[r2SCAN molecular dynamics] α-cristobalite SiO2(101) with 4.9 Si-CH3 per nm², recoil ejection of Si(CH3) from the surface, single-trajectory MD, 27.35 eV recoil of the whole Si(CH3) group along the outward surface normal, 3 Si-O bonds to the surface, Si 2.42 Å below the highest atom, 1.63 nm² cell, 0 K, departing fragment including ligands taken along by the kicked atoms and excluding any that broke off: inward force on the departing fragment at 4.89 fs = 9.91 eV/Å, inward force on the departing fragment at 9.84 fs = 12.22 eV/Å, inward force on the departing fragment at 15.82 fs = 9.60 eV/Å, inward force on the departing fragment at 23.05 fs = 6.52 eV/Å, inward force on the departing fragment at 31.38 fs = 6.78 eV/Å, inward force on the departing fragment at 220.41 fs = -0.95 eV/Å